1. clean W(110), reaction MoOCl4 → MoOCl3* + Cl* at a full inhibitor layer of butanal (bound by butanal → C4H7O* + ½ H2; 4.0 per nm²), less one molecule per cell,, 1.48 nm² supercell, gas pressure 10 Pa: transition-state theory on r2SCAN+rVV10 (remark: not checked against measurements; from a constrained structure, not a true saddle; the inhibitors move aside, over an unknown barrier; the product can fall back, so it assumes a further step that takes 1 s; with estimated vibrations) log10(r$_{net}$ / s⁻¹) per site at 250 °C, competing reactions neglected 2.3, log10(r$_{net}$ / s⁻¹) per site at 400 °C, competing reactions neglected 1.8, log10(r$_{net}$ / s⁻¹) per site at 550 °C, competing reactions neglected 1.4
2. clean Ru(0001), reaction Hf(NMe2)4 → C8H23HfN4* + H* (by C-H scission; Hf(NMe2)4 = tetrakis(dimethylamido)hafnium) at a full inhibitor layer of ethanol (bound by EtOH → C2H5O* + ½ H2; 5.7 per nm²), less one molecule per cell,, 1.57 nm² supercell, gas pressure 10 Pa: transition-state theory on r2SCAN+rVV10 (remark: not checked against measurements; an unconfirmed saddle; assumes that the H is carried off; the inhibitors move aside, over an unknown barrier; with estimated vibrations) log10(r$_{net}$ / s⁻¹) per site at 150 °C, competing reactions neglected -4.8, log10(r$_{net}$ / s⁻¹) per site at 250 °C, competing reactions neglected -5.1, log10(r$_{net}$ / s⁻¹) per site at 350 °C, competing reactions neglected -5.4
3. a-SiO$_2$ with a surface OH coverage of 4.1 per nm², reaction O-H* + MoO2Cl2 → O-MoO2Cl* + HCl at a full inhibitor layer of 1,3-diisopropylimidazol-2-ylidene (bound by IiPr + H* → C9H17N2*; 0.7 per nm²), 1.45 nm² supercell, gas pressure 10 Pa: transition-state theory on optB88-vdW//r2SCAN+rVV10 (remark: not checked against measurements; from a constrained structure, not a true saddle; one patch of a glass that a learned potential made; the slab has a lower form; with estimated vibrations) log10(r$_{net}$ / s⁻¹) per site at 250 °C, competing reactions neglected 4.1, log10(r$_{net}$ / s⁻¹) per site at 400 °C, competing reactions neglected 3.6, log10(r$_{net}$ / s⁻¹) per site at 550 °C, competing reactions neglected 3.1
4. a-Al$_2$O$_3$ with a surface OH coverage of 7.2 per nm², reaction O-H* + RuCp2 → O-Ru(C5H5)* + CpH (RuCp2 = bis(cyclopentadienyl)ruthenium), 1.11 nm² supercell, gas pressure 10 Pa: transition-state theory on r2SCAN+rVV10 (remark: this method missed its lab check on sticking probabilities; one patch of a glass that a learned potential made; the slab has a lower form) log10(r$_{net}$ / s⁻¹) per site at 150 °C, competing reactions neglected -15.9, log10(r$_{net}$ / s⁻¹) per site at 250 °C, competing reactions neglected -13.0, log10(r$_{net}$ / s⁻¹) per site at 350 °C, competing reactions neglected -11.0, log10(r$_{net}$ / s⁻¹) per site at 450 °C, competing reactions neglected -9.5